{"formula": "LiZnCl3 (lithium zinc chloride)", "sg": "Cmc21", "xc": "PET-MAD-S 1.6+D3(BJ) (machine-learned potential)", "lowest optical phonon frequency at Γ (imaginary shown as negative) [cm-1]": 38.37}
{"formula": "La4TeSe3At4", "sg": "Cm", "xc": "r²SCAN+D3(BJ)", "directional harmonic mean hole mass ⟨1/m_h*⟩⁻¹ [m0]": 0.699}
{"formula": "LiHfRhGe (lithium hafnium rhodium germanide)", "sg": "F-43m", "xc": "PET-MAD-S 1.6 (machine-learned potential)", "polycrystalline longitudinal sound velocity [km/s]": 4.403, "S-wave velocity of the polycrystalline material [km/s]": 2.035, "Θ_D (elastic) [K]": 276.8}
{"formula": "Ba2YTaO6", "sg": "I4/m", "xc": "GGA-PBEsol", "V/N [Å³ per atom]": 14.8}
{"formula": "KZnHgGaSe4", "sg": "I-4", "xc": "HSE06", "ρ [g cm⁻³]": 5.012, "average distance from each atom to its closest neighbor [Å]": 2.558, "a-axis length [Å]": 5.909, "lattice parameter c [Å]": 13.11, "average distance between Zn and its 4 nearest neighbours [Å]": 2.523, "average distance between Hg and its 4 nearest neighbours [Å]": 2.716}
{"formula": "rhombohedral Al4C3", "case": "+5.4% shear strain between [0001] and [11-20]", "xc": "GGA-PBEsol", "strain energy per atom [meV per atom]": 10.95, "shear stress component [GPa]": 5.645}
{"formula": "InGa3AsBi3", "sg": "R3m", "case": "on the lattice of InGa3AsSb3", "xc": "GGA-PBEsol", "N(E) within ~0.2 eV of E_F [states/eV per atom]": 0.114}
{"formula": "Rb3TlCl4 (rubidium thallium chloride)", "sg": "I4/mmm", "case": "-3% biaxial strain in the (100) plane", "xc": "r²SCAN", "remark": "without LO-TO splitting", "maximum zone-center phonon frequency (no LO-TO splitting) [cm-1]": 160}
{"formula": "ScIrSi (scandium iridium silicide)", "sg": "P-62m", "xc": "SCAN", "N(E) within ~0.2 eV of E_F [states/eV per atom]": 0.294}
{"formula": "CsAcO2 (cesium actinium oxide)", "sg": "P63/mmc", "xc": "LDA", "bulk elastic modulus [GPa]": 70}
{"formula": "WTi2VC4", "sg": "Pmm2", "case": "on the lattice of WMo2VC4", "xc": "r²SCAN", "calculated band gap [eV]": 0.00}
{"formula": "Pb2SiS4", "sg": "P21/m", "xc": "r²SCAN", "formation energy per atom [eV atom⁻¹]": -0.77}
{"formula": "In2Al3N5 (indium aluminum nitride)", "sg": "R3m", "case": "at 5 GPa", "xc": "r²SCAN", "change in cell volume [%]": -2.678}
{"formula": "Ti3Pt intermetallic", "sg": "Pm-3n", "case": "at 1.5 GPa", "xc": "MEAM (force field)", "remark": "without LO-TO splitting", "maximum zone-center phonon frequency (no LO-TO splitting) [cm-1]": 376}
{"formula": "CuGa3P2S2", "sg": "P-4m2", "xc": "HSE06", "V/N [Å³ per atom]": 19.7}
{"formula": "Ag2SiSe2Te", "sg": "Cmc21", "xc": "HISS+SOC", "calculated band gap [eV]": 1.94}
{"formula": "NaCaBi intermetallic", "sg": "F-43m", "xc": "GGA-PBEsol", "electron band mass [m0]": 0.12}
{"formula": "W5Mo4", "sg": "I4/mmm", "xc": "r²SCAN", "N(E) within ~0.2 eV of E_F [states/eV per atom]": 0.455}
{"formula": "Sr2Bi2O7 (strontium bismuth oxide)", "sg": "Imma", "case": "+1% biaxial strain in the (010) plane, other dimensions held", "xc": "r²SCAN+D4", "strain energy per atom [meV per atom]": 2.540, "average in-plane stress (σ_xx + σ_yy)/2 (tensile > 0) [GPa]": 2.646}
{"formula": "ZnGaAlSeS2Te", "sg": "P1", "xc": "r²SCAN+SOC", "calculated band gap [eV]": 1.93}
{"formula": "Al6P5As", "sg": "C222", "case": "+1.6% uniaxial strain along [010]", "xc": "PET-MAD-S 1.6 (machine-learned potential)", "average κ_L at 300 K [W m⁻¹ K⁻¹]": 50.30, "lattice thermal conductivity (κ_xx + κ_yy + κ_zz)/3 at 300 K with one isotope per element [W m⁻¹ K⁻¹]": 50.30}
{"formula": "Sr4Zn intermetallic", "sg": "Pm-3m", "xc": "r²SCAN", "formation energy per atom [eV atom⁻¹]": 0.00}
{"formula": "PdSnSb2 (palladium tin antimonide)", "sg": "Cmmm", "xc": "GGA-PBEsol", "lowest optical phonon frequency at Γ (imaginary shown as negative) [cm-1]": 57.80}
{"formula": "ScHfP2 (scandium hafnium phosphide)", "sg": "P4/mmm", "xc": "r²SCAN+SOC", "calculated band gap [eV]": 0.00}